{"formula": "Et2O adsorbed on bare Cu(111)", "case": "molecular adsorption, coverage 1.14 nm⁻²", "xc": "r2SCAN+rVV10", "Q_Bader(adsorbate), net [e]": -0.03, "work function change upon adsorption [eV]": -1.24}
{"formula": "Ta(NH2)(HI)I4 adsorbed on N-terminated ε-TaN(10-11)", "xc": "rev-vdW-DF2", "remark": "some starts fell apart, so it may be short-lived", "adsorbate net charge from Bader charge analysis [e]": -0.95, "adsorption-induced work function change at a coverage of one adsorbate per 1.12 nm² [eV]": 0.03, "highest-frequency harmonic mode of the adsorbate [1/cm]": 3301}
{"formula": "Ru(PF3)4 adsorbed on Al-terminated RuAl(100)", "xc": "rev-vdW-DF2", "remark": "some starts fell apart, so it may be short-lived", "adsorbate net charge from Bader charge analysis [e]": -2.02, "adsorption-induced work function change at a coverage of one adsorbate per 1.61 nm² [eV]": 0.98, "highest-frequency harmonic mode of the adsorbate [1/cm]": 863}
{"formula": "BHN(C(CH3)(NCH3))(CH3) adsorbed on the Co(0001) surface", "xc": "rev-vdW-DF2", "adsorbate net charge from Bader charge analysis [e]": -0.58, "adsorption-induced work function change at a coverage of one adsorbate per 0.85 nm² [eV]": -1.40, "highest-frequency harmonic mode of the adsorbate [1/cm]": 3028}
{"formula": "C2H4 on an amorphous Al2O3 film surface with [OH] = 7.2 nm⁻²", "case": "molecular adsorption, coverage 0.90 nm⁻²", "xc": "r2SCAN+rVV10", "remark": "one small patch, and a learned potential made the glass; the surface is metastable, as it has a lower form", "Q_Bader(adsorbate), net [e]": 0.02, "adsorption-induced change in vacuum level, ΔE_vac [eV]": -0.22}
{"formula": "Hf(NEt2)4 adsorbed on α-cristobalite SiO2(101) with 4.9 single silanols per nm²", "case": "coverage 0.61 per nm², intact", "xc": "r2SCAN+rVV10", "remark": "at best metastable, as a reacted form is lower in r2SCAN+rVV10", "Q_Bader(adsorbate), net [e]": 0.12, "adsorption-induced change in vacuum level, ΔE_vac [eV]": -0.71}
{"formula": "SiH3 adsorbed on the bare (111) facet of Ir", "case": "molecular adsorption, coverage 0.98 nm⁻²", "xc": "r2SCAN+rVV10", "remark": "at best metastable, as a reacted form is lower in r2SCAN+rVV10", "Q_Bader(adsorbate), net [e]": 0.50, "work function change upon adsorption [eV]": 0.02, "absolute net spin population of the adsorbate from Hirshfeld analysis [Bohr magnetons]": 0.00}
{"formula": "atomic O adsorbed on TiN(111), with a full layer of NH in the places of the next N", "case": "adsorbate density 1.08 nm^-2", "xc": "r2SCAN+rVV10", "remark": "an idealized termination; a bond of the surface opens", "Q_Bader(adsorbate), net [e]": -1.00, "work function change upon adsorption [eV]": 1.43, "absolute net spin population of the adsorbate from Hirshfeld analysis [Bohr magnetons]": 0.00}
{"formula": "CF2 on clean CoSi2(111) with a Si-Co-Si trilayer termination", "case": "molecular adsorption, coverage 0.91 nm⁻²", "xc": "r2SCAN+rVV10", "remark": "at best metastable, as a reacted form is lower in r2SCAN+rVV10", "Q_Bader(adsorbate), net [e]": -0.82, "work function change upon adsorption [eV]": 0.10}
{"formula": "F adatom on Mo(110) already carrying 14.3 Si atoms/nm²", "case": "simulation cell of 1.12 nm² in the surface plane", "xc": "rev-vdW-DF2", "adsorbate net charge from Bader charge analysis [e]": -0.88, "adsorption-induced work function change [eV]": 0.03, "highest-frequency harmonic mode of the adsorbate [1/cm]": 607}
{"formula": "C/NiAl(110) (Al/Ni termination, O precoverage 10.7 nm⁻²)", "case": "simulation cell of 0.94 nm² in the surface plane", "xc": "rev-vdW-DF2", "remark": "the surface itself rearranges", "adsorbate net charge from Bader charge analysis [e]": -1.95, "adsorption-induced work function change [eV]": -0.24, "highest-frequency harmonic mode of the adsorbate [1/cm]": 778}
{"formula": "CHCCHC adsorbed on Si-terminated HfSi(210) (axes b < c < a)", "xc": "rev-vdW-DF2", "adsorbate net charge from Bader charge analysis [e]": -2.79, "adsorption-induced work function change at a coverage of one adsorbate per 1.07 nm² [eV]": 0.02, "highest-frequency harmonic mode of the adsorbate [1/cm]": 3009}
{"formula": "TiI2 adsorbed on Si-terminated TiSi(210) (axes b < c < a)", "xc": "rev-vdW-DF2", "adsorbate net charge from Bader charge analysis [e]": 0.07, "adsorption-induced work function change at a coverage of one adsorbate per 0.97 nm² [eV]": -0.03, "highest-frequency harmonic mode of the adsorbate [1/cm]": 279}
{"formula": "NH2 on Ru(0001)-(1×1)-H with H in fcc hollow sites", "case": "molecular adsorption, coverage 0.99 nm⁻²", "xc": "r2SCAN+rVV10", "remark": "at best metastable, as a reacted form is lower in r2SCAN+rVV10; a bond of the surface opens", "Q_Bader(adsorbate), net [e]": -0.31, "work function change upon adsorption [eV]": -0.54, "absolute net spin population of the adsorbate from Hirshfeld analysis [Bohr magnetons]": 0.00}
{"formula": "hexafluoroacetylacetone (enol) adsorbed on Si(111), with one H on each top Si atom", "case": "molecular adsorption, coverage 0.87 nm⁻²", "xc": "r2SCAN+rVV10", "remark": "at best metastable, as a reacted form is lower in r2SCAN+rVV10", "Q_Bader(adsorbate), net [e]": -0.05, "adsorption-induced change in vacuum level, ΔE_vac [eV]": 0.04}
{"formula": "HNMe2 adsorbed on hydroxylated monoclinic HfO2(-111), with 2.3 terminal OH and 2.3 bridging OH per nm²", "case": "molecular adsorption, coverage 0.76 nm⁻²", "xc": "r2SCAN+rVV10", "Q_Bader(adsorbate), net [e]": 0.06, "adsorption-induced change in vacuum level, ΔE_vac [eV]": -0.43}
{"formula": "RuCpEt(CO)2 adsorbed on β-Si3N4(0001) with 6.0 NH2 and 6.0 NH per nm²", "case": "coverage 0.67 per nm², intact", "xc": "r2SCAN+rVV10", "Q_Bader(adsorbate), net [e]": -0.01, "adsorption-induced change in vacuum level, ΔE_vac [eV]": 0.19}
{"formula": "RuCl(CO)3 adsorption on Ru/Si-terminated CsCl-type RuSi(110)", "xc": "rev-vdW-DF2", "remark": "some starts fell apart, so it may be short-lived", "adsorbate net charge from Bader charge analysis [e]": -1.00, "adsorption-induced work function change at a coverage of one adsorbate per 0.97 nm² [eV]": 0.52, "highest-frequency harmonic mode of the adsorbate [1/cm]": 1993}
{"formula": "CH3C(CH)CH2/Al3Sc(111) with mixed Al/Sc termination", "xc": "rev-vdW-DF2", "adsorbate net charge from Bader charge analysis [e]": -1.59, "adsorption-induced work function change at a coverage of one adsorbate per 1.16 nm² [eV]": -0.45, "highest-frequency harmonic mode of the adsorbate [1/cm]": 3019}
{"formula": "OH adsorbed on hydroxylated wurtzite ZnO(0001), with 5.6 bridging OH per nm²", "case": "coverage 0.92 per nm², intact", "xc": "r2SCAN+rVV10", "remark": "the program warned about an electronic state; a self-trapped state could be lower; the gap nearly closes, so it's sensitive to the cell and method; the slab has an unscreened polarization field; a bond of the surface opens", "Q_Bader(adsorbate), net [e]": -0.70, "adsorption-induced change in vacuum level, ΔE_vac [eV]": 0.12, "absolute net spin population of the adsorbate from Hirshfeld analysis [Bohr magnetons]": 0.00}
{"formula": "octafluorocyclobutane adsorbed on Si0.5Ge0.5(100)-(2×1), with one H on each dimer atom", "case": "coverage 0.82 per nm², intact", "xc": "r2SCAN+rVV10", "remark": "one random arrangement of the alloy", "Q_Bader(adsorbate), net [e]": -0.06, "adsorption-induced change in vacuum level, ΔE_vac [eV]": 0.00}
{"formula": "Mo(PF3) on Si-terminated Mo3Si(110)", "xc": "rev-vdW-DF2", "adsorbate net charge from Bader charge analysis [e]": 0.09, "adsorption-induced work function change at a coverage of one adsorbate per 1.35 nm² [eV]": 0.30, "highest-frequency harmonic mode of the adsorbate [1/cm]": 800}
{"formula": "Rh(cyclo[CCHCHCHCH])(CO)2 adsorbed on Al/Rh-terminated RhAl(110)", "xc": "rev-vdW-DF2", "adsorbate net charge from Bader charge analysis [e]": -1.57, "adsorption-induced work function change at a coverage of one adsorbate per 1.77 nm² [eV]": 0.01, "highest-frequency harmonic mode of the adsorbate [1/cm]": 3093}
{"formula": "CCO on the (110) surface of tungsten", "xc": "rev-vdW-DF2", "adsorbate net charge from Bader charge analysis [e]": -1.60, "adsorption-induced work function change at a coverage of one adsorbate per 1.14 nm² [eV]": 0.24, "highest-frequency harmonic mode of the adsorbate [1/cm]": 1494}
{"formula": "BCl3 adsorbed on the clean NiSi(010) surface, indexed in the Pnma setting with b shortest", "case": "molecular adsorption, coverage 0.89 nm⁻²", "xc": "r2SCAN+rVV10", "remark": "the thin slab distorts; the surface is metastable, as it has a lower form; at best metastable, as a reacted form is lower in r2SCAN+rVV10", "Q_Bader(adsorbate), net [e]": -1.18, "work function change upon adsorption [eV]": 0.26}
{"formula": "SiH3 adsorbed on Si-terminated C54-TiSi2(111) precovered with 8.8 Si per nm²", "case": "1.36 nm² cell", "xc": "rev-vdW-DF2", "adsorbate net charge from Bader charge analysis [e]": 0.22, "adsorption-induced work function change [eV]": -0.22, "highest-frequency harmonic mode of the adsorbate [1/cm]": 2164}
{"formula": "dmap adsorbed on Al-terminated θ-CuAl2(001)", "case": "dmap: 1-dimethylamino-2-propoxide", "xc": "rev-vdW-DF2", "adsorbate net charge from Bader charge analysis [e]": -1.05, "adsorption-induced work function change at a coverage of one adsorbate per 1.46 nm² [eV]": -1.09, "highest-frequency harmonic mode of the adsorbate [1/cm]": 3026}
{"formula": "Rh(CO)3 adsorbed on Rh(111) precovered with 4.0 CO per nm²", "case": "1.01 nm² cell", "xc": "rev-vdW-DF2", "adsorbate net charge from Bader charge analysis [e]": -0.35, "adsorption-induced work function change [eV]": -0.07, "highest-frequency harmonic mode of the adsorbate [1/cm]": 1836}
{"formula": "TiI4 on clean anatase TiO2(101)", "case": "molecular adsorption, coverage 0.86 nm⁻²", "xc": "r2SCAN+rVV10", "Q_Bader(adsorbate), net [e]": 0.11, "adsorption-induced change in vacuum level, ΔE_vac [eV]": 0.45}
{"formula": "SiCl2SiCl3 on Si-terminated NiSi2(111)", "xc": "rev-vdW-DF2", "adsorbate net charge from Bader charge analysis [e]": -0.24, "adsorption-induced work function change at a coverage of one adsorbate per 1.15 nm² [eV]": 0.29, "highest-frequency harmonic mode of the adsorbate [1/cm]": 565}
{"formula": "atomic Ti adsorbed on Si/Ti-terminated Ti5Si3(0001)", "xc": "rev-vdW-DF2", "adsorbate net charge from Bader charge analysis [e]": 0.87, "adsorption-induced work function change at a coverage of one adsorbate per 1.44 nm² [eV]": -0.37, "highest-frequency harmonic mode of the adsorbate [1/cm]": 228}
{"formula": "Al(C2H5)3 adsorbed on Al-terminated Al3Ti(110) precovered with 6.4 I per nm²", "case": "1.4 nm² cell", "xc": "rev-vdW-DF2", "adsorbate net charge from Bader charge analysis [e]": -0.05, "adsorption-induced work function change [eV]": 0.21, "highest-frequency harmonic mode of the adsorbate [1/cm]": 2980}